Compound  Space group  Method  Result
HfNbC$_{2}$  #187  SevenNet-l3i5 (machine-learned potential)  VRH shear modulus G 138.6 GPa; Young's modulus E in the Hill approximation 358.7 GPa; single-crystal elastic constant C11 452.0 GPa; single-crystal elastic constant C12 202.0 GPa; single-crystal elastic constant C13 194.4 GPa; single-crystal elastic constant C33 525.7 GPa
HfSeS  P3m1  r2SCAN+D3(BJ)  computed widest gap in the density of states around E$_{F}$ 1.096 eV; computed electronic gap between occupied and empty levels 1.096 eV